DFT results

compound  case  functional  remark  result
reduced-density amorphous SiO2  one H2O molecule, at the transition state in the bottleneck of one simulation cell, within a ring of 9 Si and 9 O, centered 2.33 Å from the nearest atom of the unperturbed glass, shortest contact H···O 1.86 Å  r2SCAN+rVV10  the glass is a bond-switching model  highest harmonic eigenfrequency of the guest with the glass immobilised 3840 1/cm; 2nd highest guest harmonic frequency in the frozen-host approximation 3750 1/cm; ω_harm of the guest (3rd highest mode, fixed host) 1590 1/cm; 4th highest harmonic vibrational wavenumber of the guest in the rigid glass 480 1/cm; 5th highest harmonic vibrational wavenumber of the guest in the rigid glass 460 1/cm; 6th highest harmonic vibrational wavenumber of the guest in the rigid glass 280 1/cm
phosphosilicate glass (PSG) with P:Si = 1:8 (Si32P4O74 model)  one CO molecule, static, min.-energy site, 1 cell, d(center–nearest atom) = 3.23 Å in pristine glass, min. contact d(C···O) = 3.14 Å  r2SCAN+rVV10  the glass is a bond-switching model  highest harmonic eigenfrequency of the guest with the glass immobilised 2170 1/cm; 2nd highest guest harmonic frequency in the frozen-host approximation 130 1/cm; ω_harm of the guest (3rd highest mode, fixed host) 80 1/cm; 4th highest harmonic vibrational wavenumber of the guest in the rigid glass 70 1/cm; 5th highest harmonic vibrational wavenumber of the guest in the rigid glass 60 1/cm; 6th highest harmonic vibrational wavenumber of the guest in the rigid glass 50 1/cm
organosilicate glass (SiCOH) with CH2 as a quarter of its bridges (modelled as Si32C16O48H32)  one H2O molecule, at one cell's bottleneck, in a ring of 7 Si and 7 O atoms, centred 2.32 Å from the nearest atom of the undisturbed glass, closest contact H to O 1.78 Å, at the transition state  r2SCAN+rVV10  the glass is a bond-switching model  7th highest harmonic vibrational wavenumber of the guest in the rigid glass 280 1/cm; 8th highest harmonic vibrational wavenumber of the guest in the rigid glass 240 1/cm
methyl-terminated OSG (SiCOH) with Me/Si = 1.0 (Si22C22O33H66 cell)  one NH3 molecule, solute at rest in its lowest-energy site in one amorphous cell, centred 1.94 Å from the nearest atom of the solute-free host, minimum solute–host separation r(H–H) = 2.29 Å  r2SCAN+rVV10  the glass is a bond-switching model  highest harmonic eigenfrequency of the guest with the glass immobilised 3560 1/cm; 2nd highest guest harmonic frequency in the frozen-host approximation 3550 1/cm; ω_harm of the guest (3rd highest mode, fixed host) 3430 1/cm; 4th highest harmonic vibrational wavenumber of the guest in the rigid glass 1640 1/cm; 5th highest harmonic vibrational wavenumber of the guest in the rigid glass 1630 1/cm; 6th highest harmonic vibrational wavenumber of the guest in the rigid glass 1030 1/cm
H-containing amorphous SiOCN (11 at.% H, simulated as Si40O40N18C10H14)  one CH4 molecule, transition state, bottleneck of one cell, ring atoms: 7 Si, 2 N and 5 O, center to nearest atom of unperturbed glass: 1.83 Å, shortest contact: 1.96 Å for H–O  r2SCAN+rVV10  the glass is a bond-switching model  13th highest harmonic vibrational wavenumber of the guest in the rigid glass 340 1/cm; 14th highest harmonic vibrational wavenumber of the guest in the rigid glass 280 1/cm
amorphous HfO2  one H2O molecule, at one cell's lowest site, centred 0.93 Å from the nearest atom of the undisturbed glass, closest contact H to O 1.51 Å, at rest  r2SCAN+rVV10  a learned potential made the glass; bonds of the glass change; for the intact gas, which may also react with the glass  highest harmonic eigenfrequency of the guest with the glass immobilised 3490 1/cm; 2nd highest guest harmonic frequency in the frozen-host approximation 2680 1/cm; ω_harm of the guest (3rd highest mode, fixed host) 1570 1/cm; 4th highest harmonic vibrational wavenumber of the guest in the rigid glass 990 1/cm; 5th highest harmonic vibrational wavenumber of the guest in the rigid glass 800 1/cm; 6th highest harmonic vibrational wavenumber of the guest in the rigid glass 770 1/cm
non-crystalline SiCN hydrogenated to 39 at.% H (cell formula Si36N22C28H54)  one H2 molecule, bottleneck in one amorphous cell, ringed by 12 Si, 5 C and 7 N atoms, centred 1.75 Å from the closest atom of the unperturbed matrix, shortest contact d(H–H) = 1.87 Å, at the TS  r2SCAN+rVV10  the glass is a bond-switching model  highest harmonic eigenfrequency of the guest with the glass immobilised 4500 1/cm; 2nd highest guest harmonic frequency in the frozen-host approximation 860 1/cm; ω_harm of the guest (3rd highest mode, fixed host) 400 1/cm; 4th highest harmonic vibrational wavenumber of the guest in the rigid glass 260 1/cm; 5th highest harmonic vibrational wavenumber of the guest in the rigid glass 170 1/cm
porous organosilicate glass (SiCOH) with a CH3:Si ratio of 2:3 (Si27C18O45H54 model)  one Kr atom, static, min.-energy site, 1 cell, d(center–nearest atom) = 3.13 Å in pristine glass, min. contact d(Kr···H) = 3.15 Å  r2SCAN+rVV10  the glass is a bond-switching model  highest harmonic eigenfrequency of the guest with the glass immobilised 30 1/cm; 2nd highest guest harmonic frequency in the frozen-host approximation 20 1/cm; ω_harm of the guest (3rd highest mode, fixed host) 20 1/cm
amorphous Si4O5N2  one Ar atom, at one cell's lowest site, centred 2.85 Å from the nearest atom of the undisturbed glass, closest contact Ar to O 2.94 Å, at rest  r2SCAN+rVV10  a learned potential made the glass  highest harmonic eigenfrequency of the guest with the glass immobilised 140 1/cm; 2nd highest guest harmonic frequency in the frozen-host approximation 90 1/cm; ω_harm of the guest (3rd highest mode, fixed host) 60 1/cm
hydrogen-containing amorphous carbon (36 at.% H, cell formula C96H54)  one NH3 molecule, solute at rest in its lowest-energy site in one amorphous cell, centred 2.57 Å from the nearest atom of the solute-free host, minimum solute–host separation r(H–H) = 2.25 Å  r2SCAN+rVV10  the glass is a bond-switching model; for the intact gas, which may also react with the glass  7th highest harmonic vibrational wavenumber of the guest in the rigid glass 280 1/cm; 8th highest harmonic vibrational wavenumber of the guest in the rigid glass 200 1/cm; 9th highest harmonic vibrational wavenumber of the guest in the rigid glass 170 1/cm; 10th highest harmonic vibrational wavenumber of the guest in the rigid glass 140 1/cm; 11th highest harmonic vibrational wavenumber of the guest in the rigid glass 90 1/cm; 12th highest harmonic vibrational wavenumber of the guest in the rigid glass 60 1/cm
B/P co-doped amorphous silica (3 B and 2 P per 14 Si, Si28B6P4O75 supercell)  one CH4 molecule, static, min.-energy site, 1 cell, d(center–nearest atom) = 2.97 Å in pristine glass, min. contact d(H···O) = 2.52 Å  r2SCAN+rVV10  the glass is a bond-switching model  7th highest harmonic vibrational wavenumber of the guest in the rigid glass 1330 1/cm; 8th highest harmonic vibrational wavenumber of the guest in the rigid glass 1310 1/cm; 9th highest harmonic vibrational wavenumber of the guest in the rigid glass 1310 1/cm; 10th highest harmonic vibrational wavenumber of the guest in the rigid glass 290 1/cm; 11th highest harmonic vibrational wavenumber of the guest in the rigid glass 200 1/cm; 12th highest harmonic vibrational wavenumber of the guest in the rigid glass 160 1/cm
amorphous Si40O70 (SiOₓ, x = 1.75)  one Ar atom, static, min.-energy site, 1 cell, d(center–nearest atom) = 3.38 Å in pristine glass, min. contact d(Ar···O) = 3.41 Å  r2SCAN+rVV10  the glass is a bond-switching model  highest harmonic eigenfrequency of the guest with the glass immobilised 50 1/cm; 2nd highest guest harmonic frequency in the frozen-host approximation 40 1/cm
silicon oxycarbide (amorphous, 9 at% C, 0 at% H, model formula Si42C10O64)  one HF molecule, static, min.-energy site, 1 cell, d(center–nearest atom) = 2.61 Å in pristine glass, min. contact d(H···O) = 1.69 Å  r2SCAN+rVV10  the glass is a bond-switching model; for the intact gas, which may also react with the glass  highest harmonic eigenfrequency of the guest with the glass immobilised 3580 1/cm; 2nd highest guest harmonic frequency in the frozen-host approximation 760 1/cm; ω_harm of the guest (3rd highest mode, fixed host) 630 1/cm; 4th highest harmonic vibrational wavenumber of the guest in the rigid glass 190 1/cm; 5th highest harmonic vibrational wavenumber of the guest in the rigid glass 110 1/cm; 6th highest harmonic vibrational wavenumber of the guest in the rigid glass 60 1/cm
vitreous TiO2  one He atom, at the transition state in the bottleneck of one simulation cell, within a ring of 5 Ti and 5 O, centered 1.63 Å from the nearest atom of the unperturbed glass, shortest contact He···O 2.17 Å  r2SCAN+rVV10  a learned potential made the glass; bonds of the glass change  highest harmonic eigenfrequency of the guest with the glass immobilised 610 1/cm; 2nd highest guest harmonic frequency in the frozen-host approximation 360 1/cm
vitreous Zr2Al2O7  one H2O molecule, static, min.-energy site, 1 cell, d(center–nearest atom) = 2.37 Å in pristine glass, min. contact d(H···O) = 1.56 Å  r2SCAN+rVV10  a learned potential made the glass; for the intact gas, which may also react with the glass  highest harmonic eigenfrequency of the guest with the glass immobilised 3450 1/cm; 2nd highest guest harmonic frequency in the frozen-host approximation 2930 1/cm; ω_harm of the guest (3rd highest mode, fixed host) 1690 1/cm; 4th highest harmonic vibrational wavenumber of the guest in the rigid glass 1040 1/cm; 5th highest harmonic vibrational wavenumber of the guest in the rigid glass 790 1/cm; 6th highest harmonic vibrational wavenumber of the guest in the rigid glass 660 1/cm
vitreous AlN  one He atom, static, min.-energy site, 1 cell, d(center–nearest atom) = 2.09 Å in pristine glass, min. contact d(He···Al) = 2.13 Å  r2SCAN+rVV10  a learned potential made the glass  highest harmonic eigenfrequency of the guest with the glass immobilised 540 1/cm; 2nd highest guest harmonic frequency in the frozen-host approximation 360 1/cm; ω_harm of the guest (3rd highest mode, fixed host) 210 1/cm
FSG (SiOF) with 7 at.% F (modeled as Si36F8O68)  one Ar atom, static, min.-energy site, 1 cell, d(center–nearest atom) = 3.44 Å in pristine glass, min. contact d(Ar···O) = 3.45 Å  r2SCAN+rVV10  the glass is a bond-switching model  highest harmonic eigenfrequency of the guest with the glass immobilised 40 1/cm; 2nd highest guest harmonic frequency in the frozen-host approximation 20 1/cm
amorphous hydrogenated silicon carbide (a-SiC:H) containing 42 at.% hydrogen (Si40C44H60 model)  one He atom, saddle point at one simulation cell's bottleneck, Si14C14 ring, centered 1.23 Å from the closest atom of the pristine glass, closest contact He···H = 1.78 Å  r2SCAN+rVV10  the glass is a bond-switching model  highest harmonic eigenfrequency of the guest with the glass immobilised 440 1/cm; 2nd highest guest harmonic frequency in the frozen-host approximation 410 1/cm
vitreous HfSiO4  one triplet O2 molecule, at one cell's bottleneck, in a ring of 3 Hf, 4 Si and 7 O atoms, centred 1.56 Å from the nearest atom of the undisturbed glass, closest contact O to O 2.44 Å, at the transition state  r2SCAN+rVV10  a learned potential made the glass; the search can miss sites where the gas takes an electron or reacts  highest harmonic eigenfrequency of the guest with the glass immobilised 1500 1/cm; 2nd highest guest harmonic frequency in the frozen-host approximation 300 1/cm; ω_harm of the guest (3rd highest mode, fixed host) 270 1/cm; 4th highest harmonic vibrational wavenumber of the guest in the rigid glass 150 1/cm; 5th highest harmonic vibrational wavenumber of the guest in the rigid glass 130 1/cm
a-SiN:H with 20 at.% H (Si44N62H26 model)  one Ne atom, static, min.-energy site, 1 cell, d(center–nearest atom) = 2.18 Å in pristine glass, min. contact d(Ne···H) = 2.26 Å  r2SCAN+rVV10  the glass is a bond-switching model  highest harmonic eigenfrequency of the guest with the glass immobilised 150 1/cm; 2nd highest guest harmonic frequency in the frozen-host approximation 120 1/cm; ω_harm of the guest (3rd highest mode, fixed host) 60 1/cm
amorphous H12Si108 (a-Si:H, 10 at.% H)  one HCl molecule, at one cell's bottleneck, in a ring of 11 Si atoms, centred 1.25 Å from the nearest atom of the undisturbed glass, closest contact H to H 1.99 Å, at the transition state  r2SCAN+rVV10  a learned potential made the glass; for the intact gas, which may also react with the glass  highest harmonic eigenfrequency of the guest with the glass immobilised 2470 1/cm; 2nd highest guest harmonic frequency in the frozen-host approximation 550 1/cm; ω_harm of the guest (3rd highest mode, fixed host) 390 1/cm; 4th highest harmonic vibrational wavenumber of the guest in the rigid glass 280 1/cm; 5th highest harmonic vibrational wavenumber of the guest in the rigid glass 160 1/cm
sp²-bonded amorphous BN  one Xe atom, migration bottleneck of one amorphous cell, 8 B and 8 N in the ring, nearest atom of the unperturbed glass 2.44 Å from the centre, shortest contact Xe···B = 2.63 Å, at the saddle point  r2SCAN+rVV10  the glass is a bond-switching model  highest harmonic eigenfrequency of the guest with the glass immobilised 180 1/cm; 2nd highest guest harmonic frequency in the frozen-host approximation 160 1/cm
amorphous Si36O75H6 cell representing SiO2 with one OH per six silicon atoms  one triplet O2 molecule, at one cell's bottleneck, in a ring of 7 Si and 7 O atoms, centred 2.12 Å from the nearest atom of the undisturbed glass, closest contact O to H 2.20 Å, at the transition state  r2SCAN+rVV10  the glass is a bond-switching model; the search can miss sites where the gas takes an electron or reacts  highest harmonic eigenfrequency of the guest with the glass immobilised 1590 1/cm; 2nd highest guest harmonic frequency in the frozen-host approximation 300 1/cm; ω_harm of the guest (3rd highest mode, fixed host) 270 1/cm; 4th highest harmonic vibrational wavenumber of the guest in the rigid glass 230 1/cm; 5th highest harmonic vibrational wavenumber of the guest in the rigid glass 130 1/cm
vitreous Al2O3  one Ne atom, static, min.-energy site, 1 cell, d(center–nearest atom) = 2.34 Å in pristine glass, min. contact d(Ne···Al) = 2.38 Å  r2SCAN+rVV10  a learned potential made the glass  highest harmonic eigenfrequency of the guest with the glass immobilised 270 1/cm; 2nd highest guest harmonic frequency in the frozen-host approximation 170 1/cm; ω_harm of the guest (3rd highest mode, fixed host) 130 1/cm